crystal	system	theory	remark	result
α-cristobalite SiO2(101) with 4.9 Si-H per nm²	etch step (*O)3SiH + HF(g) + HF(g) → (*O)2SiHF + *OH + HF(g) (HF breaking the Si-O back bond, with a second HF as the proton's relay), 1.63 nm² cell	r²SCAN+rVV10	-	E_HOMO (slab, before reaction, vs. vacuum) -8.13 eV; lowest unoccupied level of the slab relative to the vacuum level before reaction -0.74 eV; Δμ_⊥ per cell (initial surface → TS, outward positive) -0.22 e Å
otherwise Cl-passivated Si(001)-(2 × 1) surface	reaction SiHCl(g) → SiHCl* (addition to dangling bonds; the Si atom bridges the two sites) at the two atoms of one dimer (bare Si and bare Si), 2.36 nm² cell	r²SCAN+rVV10	its k-points omit Γ, so the gap may be too wide	pre-reaction HOMO level of the slab relative to E_vac -6.06 eV; slab LUMO energy relative to vacuum before the reaction step -4.90 eV
NH₂/NH-terminated β-Si₃N₄(0001) (6.0 NH₂/nm², 6.0 NH/nm²)	etch step (*N)2(*NH)Hf(NH2) + HF(g) + H2O(g) → (*N)2(*NH)HfF + H2O(g) + NH3(g) (HF replacing NH2, with H2O as the proton's relay; Hf in place of the reacting Si atom; the site also has a dative bond to *NH), 1.50 nm² cell	r²SCAN+rVV10	-	E_HOMO (slab, before reaction, vs. vacuum) -4.28 eV; lowest unoccupied level of the slab relative to the vacuum level before reaction -0.64 eV; slab HOMO energy vs. vacuum after reaction, with any gas-phase product removed -4.53 eV; lowest unoccupied eigenvalue of the reacted slab, referenced to the vacuum level, with no gas-phase products present -0.72 eV